Computed values

chalcopyrite zinc germanium nitride (carriers: electrons) was studied in a model fitted to full electron-phonon transport (PBEsol, on bands fitted to HSE06's), where its n-type PF_max (averaged over directions, model fitted to full electron-phonon matrix elements) equals 13 μW/(cm K²).